First-principles data

We ran vdW-DF2 on a substitutional Ga impurity at the In site (site 2 of 4) in As₂In₇P₅ in I4̄m2 (1 out of 14) (remark: doubtful: it includes the strain energy of another functional's geometry) and found that its substitution energy is -0.19 eV.
We ran DFT-r2SCAN on Y on a lattice site (14-fold site) in W in Pm3̄n (1 out of 32) (remark: doubtful) and found that its substitution energy is 2.85 eV.
When a substitutional Zn impurity at the In site (next to 1 In and 3 S) in ordered In₀.₅Ga₀.₅S₀.₂₅Se₀.₇₅ in P3m1 (1 out of 8) is calculated with r²SCAN+D3(BJ) (remark: doubtful), the substitution energy is 0.68 eV.
We ran DFT-r2SCAN on a substitutional Gd impurity at the Ti site in B2 RuTi (1 out of 16) (remark: doubtful: it includes the strain energy of another functional's geometry) and found that its substitution energy is 2.37 eV.